First-principles data

We ran HSE06 on r2SCAN geometries on a Zn atom (with a share of the trapped electrons; neighbours O at 1.98, 2.02 and 2.09 Å; nearest metal Ga at 2.37 Å; 3.27 Å from the defect) at interstitial H (charge -1; as a hydroxyl; nearest metals Ga at 2.4 Å, Ga at 2.4 Å, Ga at 2.6 Å, Ga at 2.9 Å and Ga at 3.0 Å) in a-Ga-Zn-O (cation ratio Ga:Zn = 2:1) (remark: such values missed their lab check; a learned potential made the glass; metals trap two of the electrons; includes a lasting rearrangement of the glass) and found that its QCC C_Q for Zn-67 is -22.6 MHz and its asymmetry parameter of the nuclear quadrupole interaction is 0.57.